Simulation summary

Formula	System	Functional	Remark	Result
uncovered (110) face of copper	C atom (in C2H6N; bonded to 3 H and N; one of 2 alike) of the adsorbed product of the step SiMe3(NMe2) → SiMe3* + NMe2*, coverage 0.93 per nm²	PBEsol ΔSCF on r2SCAN+rVV10 geometries	not checked against measurements; the product may have lower forms	core-level C 1s binding-energy shift (relative to C bonded to 3 H and N in gaseous SiMe3(NMe2), after adding the adsorbate-free surface's work function) -1.73 eV
uncovered (110) face of tungsten	C atom (in C8H23N4Zr; bonded to 3 H and N; one of 7 alike) of reacted Zr(NMe2)4 (split into C8H23N4Zr (on W) and H (on W)), coverage 0.88 per nm²	r2SCAN ΔSCF on r2SCAN+rVV10 geometries	not checked against measurements; other products may be lower	core-level C 1s binding-energy shift (relative to C bonded to 3 H and N in gaseous Zr(NMe2)4, a mean over 8 such atoms, after adding the adsorbate-free surface's work function) -0.51 eV; initial-state part of the C 1s shift (relative to C bonded to 3 H and N in gaseous Zr(NMe2)4, a mean over 8 such atoms, after adding the adsorbate-free surface's work function) 1.92 eV; final-state (screening) part of the C 1s shift (relative to C bonded to 3 H and N in gaseous Zr(NMe2)4, a mean over 8 such atoms, after adding the adsorbate-free surface's work function) -2.43 eV
aminated monoclinic HfO2(001), with 3.8 bridging NH2 and 3.8 bridging OH per nm²	C atom (bonded to 3 H and C) of intact adsorbed EtOH, coverage 0.95 per nm²	PBEsol ΔSCF on r2SCAN+rVV10 geometries	not checked against measurements; the surface is metastable, as it has a lower form	C 1s BE shift relative to the free EtOH molecule (C bonded to 3 H and C) -0.36 eV
anatase TiO2(001) hydroxylated to 4.7 terminal OH groups/nm²	C atom (in C5H9N2, which has no bond to the surface; bonded to H and 2 N) of reacted 1,3-dimethylimidazol-2-ylidene (turned into C5H9N2 (with H from the slab, with no bond to the surface)), coverage 0.78 per nm²	r2SCAN ΔSCF on r2SCAN+rVV10 geometries	not checked against measurements; the real surface's full reconstruction is left out; other products may be lower	C 1s binding-energy shift from the gas-phase IMe reference (C bonded to 2 N) 3.39 eV; initial-state part of the C 1s shift (relative to C bonded to 2 N in gaseous IMe) 4.31 eV; final-state (screening) part of the C 1s shift (relative to C bonded to 2 N in gaseous IMe) -0.92 eV
Ru(0001) with one fcc-bound H atom per top-layer Ru atom	C atom (in C8H21HfO4; bonded to 3 H and C; C-C 1.51 Å) of reacted Hf(OEt)4 (turned into C8H21HfO4 (with H from the slab, on Ru)), coverage 0.63 per nm²	r2SCAN ΔSCF on r2SCAN+rVV10 geometries	not checked against measurements; other products may be lower; the hole is probably overscreened in this small cell	core-level C 1s binding-energy shift (relative to C bonded to 3 H and C in gaseous Hf(OEt)4, after adding the adsorbate-free surface's work function) -0.03 eV; final-state (screening) part of the C 1s shift (relative to C bonded to 3 H and C in gaseous Hf(OEt)4, after adding the adsorbate-free surface's work function) -1.13 eV
distorted cubic TaN(100) without adsorbates	C atom (bonded to H, N and 2 C; one of 2 alike) of intact adsorbed SiH3(NiPr2), coverage 0.65 per nm²	r2SCAN ΔSCF on r2SCAN+rVV10 geometries	not checked against measurements; the thin slab distorts; the surface is metastable, as it has a lower form; the slab is probably too thin, so it may be 0.4 eV off; at best metastable, as a reacted form is lower; the hole is probably overscreened in this small cell	core-level C 1s binding-energy shift (relative to C bonded to H, N and 2 C in gaseous SiH3(NiPr2), after adding the adsorbate-free surface's work function) -1.46 eV; final-state (screening) part of the C 1s shift (relative to C bonded to H, N and 2 C in gaseous SiH3(NiPr2), after adding the adsorbate-free surface's work function) -1.70 eV
SiO2 on the polar faces of 4H-SiC	C atom (bonded to 4 Si at 1.87 to 1.97 Å; 3.1 Å from the defect's centre; 1.3 Å into the 4H-SiC from the interface at the Si face (0001) of 4H-SiC) at a C vacancy (charge +2; 3.8 Å into the 4H-SiC from the interface at the Si face (0001) of 4H-SiC) in a stack	PBEsol ΔSCF on HSE06 geometries	atoms' shifts narrowly missed their lab check; one small model of the interface	C 1s binding energy minus its average over interior sites of the 4H-SiC without the defect 1.05 eV; initial-state part of ΔEB(C 1s) w.r.t. the mean EB of interior sites in 4H-SiC with the defect absent 1.16 eV; final-state (FS) part of the carbon 1s photoemission line shift from the interior average of the 4H-SiC in the absence of the defect -0.11 eV
bare β-Si3N4 (0001) surface	C atom (bonded to H and 2 C, and to Si of the surface; one of 2 alike) of intact adsorbed pyridine, coverage 0.67 per nm²	PBEsol ΔSCF on r2SCAN+rVV10 geometries	not checked against measurements; the surface is metastable, as it has a lower form	core-level C 1s binding-energy shift (relative to C bonded to H and 2 C in gaseous pyridine, the lower in binding energy of 2 such) -1.07 eV